First-principles data

- Co/Si-terminated CoSi₂(110) with one Co atom 3.8 Å below the surface replaced by Sn: rev-vdW-DF2 height of Sn above the clean surface's top atoms -3.49 Å, displacement of Sn from the lattice site 0.30 Å, distance from Sn to the nearest Si 2.65 Å, Bader charge of Sn -0.07 e, largest displacement of a host atom 0.64 Å
- Sn in place of one Si atom 2.6 Å below the Si-terminated MnP-type RhSi(011) surface, axes b < a < c: rev-vdW-DF2 height of Sn above the clean surface's top atoms -2.35 Å, displacement of Sn from the lattice site 0.21 Å, distance from Sn to the nearest Rh 2.57 Å, distance from Sn to the nearest Si 2.84 Å, Bader charge of Sn 0.79 e, largest displacement of a host atom 0.47 Å
- tin substituting for a single nickel atom 0.7 Å beneath the nickel-terminated (100) surface of delta-Ni₂Si, Sn relaxes to an off-site position, axes chosen so that b < a < c: rev-vdW-DF2 height of Sn above the clean surface's top atoms 0.73 Å, displacement of Sn from the lattice site 1.41 Å, distance from Sn to the nearest Ni 2.61 Å, distance from Sn to the nearest Si 2.66 Å, Bader charge of Sn 0.38 e, largest displacement of a host atom 0.23 Å